We ran PBEsol on a two-dimensional structure of TaWS2Se2 and found that its density of states N(E) averaged over approximately E_F ± 0.4 eV is 0.481 states/eV per atom.

When a neutral Re-on-Sc antisite (ReSc) (next to 12 Re, 1 Sc and 3 U) in Sc3URe8 (P3m1) (simulation box of 36 atoms) is calculated with r2SCAN, the density of states N(E) averaged over approximately E_F ± 0.4 eV is 0.864 states/eV per atom, the degree of spin polarisation around E_F is 6.20 %, the net spin magnetisation per cell is 5.189 μB and the maximum local spin moment is 1.648 μB.

When an Au-for-Ni substitution (AuNi) (site 1 of 2) in RuPtNi2Al4 (P4/mmm) (site fraction 1/8) is calculated with HISS, the density of states N(E) averaged over approximately E_F ± 0.4 eV is 0.252 states/eV per atom.

When Ag substituting for Ni (8-fold site) in Ni3Sb2As2 (P21/c) (1 in 12) is calculated with HSE06, the density of states N(E) averaged over approximately E_F ± 0.4 eV is 0.383 states/eV per atom.

We ran HSE06 on CaMg4Sn3 (P4/mmm) and found that its density of states N(E) averaged over approximately E_F ± 0.4 eV is 0.163 states/eV per atom.

When MgYPd5P2 (P4/mmm) is calculated with PBEsol, the density of states N(E) averaged over approximately E_F ± 0.4 eV is 0.273 states/eV per atom, the G_VRH is 59.89 GPa, the Young's modulus (Voigt–Reuss–Hill average) is 158.9 GPa, the c11 is 224.1 GPa, the c12 is 91.11 GPa and the c13 is 131.7 GPa.

When SrYMg4Pt2 (Pm) is calculated with LDA (VWN), the density of states N(E) averaged over approximately E_F ± 0.4 eV is 0.559 states/eV per atom.

When a neutral Nb-on-Cu antisite (NbCu) in Nb2MoCu (P4/mmm) (simulation box of 32 atoms) is calculated with HISS, the density of states N(E) averaged over approximately E_F ± 0.4 eV is 0.598 states/eV per atom.

We ran HSE06 on Cd substituting for Ru (site 2 of 2) in Ru2Si (Pnma) (1 in 16) and found that its density of states N(E) averaged over approximately E_F ± 0.4 eV is 0.448 states/eV per atom.

We ran r2SCAN+SOC on Cu2SiTe4 (P-42m) and found that its density of states N(E) averaged over approximately E_F ± 0.4 eV is 0.607 states/eV per atom.

When a neutral H interstitial in CaCuF6 (R-3) (32-atom cell) is calculated with HSE06, the density of states N(E) averaged over approximately E_F ± 0.4 eV is 0.188 states/eV per atom, the degree of spin polarisation around E_F is 99.79 %, the net spin magnetisation per cell is 5 μB and the maximum local spin moment is 1.150 μB.

When OsAl2B2 (P4/mbm) is calculated with PBEsol, the density of states N(E) averaged over approximately E_F ± 0.4 eV is 0.248 states/eV per atom.

We ran WC on a neutral La monovacancy (VLa) in LaFeSi3 (I4mm) (simulation box of 25 atoms) (remark: doubtful: the average over energy may be far from the value at the Fermi level itself, and can even change the other way) and found that its density of states N(E) averaged over approximately E_F ± 0.4 eV is 0.570 states/eV per atom.

When Mg5PtZn4 (P4/mmm) is calculated with r2SCAN+SOC (remark: doubtful), the density of states N(E) averaged over approximately E_F ± 0.4 eV is 0.252 states/eV per atom.

We ran HSE06 on a neutral Se vacancy (next to 2 Hf and 1 Ti) in a sheet of HfTiVSe6 (27-atom cell) (remark: doubtful: the average over energy may be far from the value at the Fermi level itself, and can even change the other way) and found that its density of states N(E) averaged over approximately E_F ± 0.4 eV is 0.082 states/eV per atom.

When a Sr-for-Ba substitution (SrBa) in Ba3MnN3 (P6_3/m) (site fraction 1/12) is calculated with HSE06 (remark: doubtful: the cell isn't fully relaxed), the density of states N(E) averaged over approximately E_F ± 0.4 eV is 0.112 states/eV per atom, the degree of spin polarisation around E_F is 46.98 %, the net spin magnetisation per cell is 8 μB and the maximum local spin moment is 1.916 μB.

When Au3Al2 (Pnma) is calculated with BEEF-vdW, the density of states N(E) averaged over approximately E_F ± 0.4 eV is 0.236 states/eV per atom.

When a P-for-As substitution (PAs) in YPt5As (P4/mmm) (site fraction 1/4) is calculated with r2SCAN+SOC, the density of states N(E) averaged over approximately E_F ± 0.4 eV is 0.255 states/eV per atom.

We ran r2SCAN on neutral interstitial H (H_i) in ScHfPt6 (P4/mmm) (simulation box of 32 atoms) and found that its density of states N(E) averaged over approximately E_F ± 0.4 eV is 0.365 states/eV per atom.

We ran EV93 on a C-for-B substitution (CB) in Ba3Pt7B2 (C2/m) (site fraction 1/6) and found that its density of states N(E) averaged over approximately E_F ± 0.4 eV is 0.324 states/eV per atom.

When Ti3RhZn2 (P4mm) is calculated with r2SCAN, the density of states N(E) averaged over approximately E_F ± 0.4 eV is 0.657 states/eV per atom.

When a Ta-for-Sc substitution (TaSc) (13-fold site) in Sc5P4O (I4) (doped with 5% tantalum) is calculated with SOGGA, the density of states N(E) averaged over approximately E_F ± 0.4 eV is 0.281 states/eV per atom.

We ran PBEsol on Zn substituting for Mg in MgLaSn2 (I-42m) (1 in 8) and found that its density of states N(E) averaged over approximately E_F ± 0.4 eV is 0.337 states/eV per atom.

We ran HSE06 on a La-for-U substitution (LaU) in UCoAs2 (P4/nmm) (site fraction 1/8) and found that its density of states N(E) averaged over approximately E_F ± 0.4 eV is 0.359 states/eV per atom, its degree of spin polarisation around E_F is -11.83 %, its net spin magnetisation per cell is 21.52 μB and its maximum local spin moment is 1.798 μB.

When neutral interstitial H (H_i) in Au8In (C2/m) (simulation box of 27 atoms) is calculated with GAM, the density of states N(E) averaged over approximately E_F ± 0.4 eV is 0.265 states/eV per atom.

We ran r2SCAN on a Pb-for-Bi substitution (PbBi) in Pd3Bi3Sb (R-3) (site fraction 1/12) and found that its density of states N(E) averaged over approximately E_F ± 0.4 eV is 0.445 states/eV per atom.

We ran r2SCAN+D3(BJ) on a Mg-for-Nb substitution (MgNb) in A15 triniobium germanide (doped with 4.17% magnesium) and found that its density of states N(E) averaged over approximately E_F ± 0.4 eV is 0.853 states/eV per atom.

When a neutral Ru monovacancy (VRu) (next to 7 Al, 1 P and 6 Ru) in Ru6Al5P (Immm) (simulation box of 24 atoms) is calculated with r2SCAN, the density of states N(E) averaged over approximately E_F ± 0.4 eV is 0.474 states/eV per atom.

When ScHf3Pt12 (P4/mmm) is calculated with r2SCAN, the density of states N(E) averaged over approximately E_F ± 0.4 eV is 0.294 states/eV per atom.

We ran rVV10 on VWRhPt (Pmmm) and found that its density of states N(E) averaged over approximately E_F ± 0.4 eV is 0.659 states/eV per atom.

We ran HSEsol on a neutral Ti-on-Mo antisite (TiMo) in WTiMo2S8 (Imm2) (simulation box of 24 atoms) and found that its density of states N(E) averaged over approximately E_F ± 0.4 eV is 0.347 states/eV per atom.

We ran PBEsol on a Si-for-Al substitution (SiAl) (13-fold site) in phi-Mn3Al10 (site fraction 1/20) and found that its density of states N(E) averaged over approximately E_F ± 0.4 eV is 0.520 states/eV per atom, its degree of spin polarisation around E_F is 7.84 %, its net spin magnetisation per cell is 4.678 μB and its maximum local spin moment is 1.005 μB.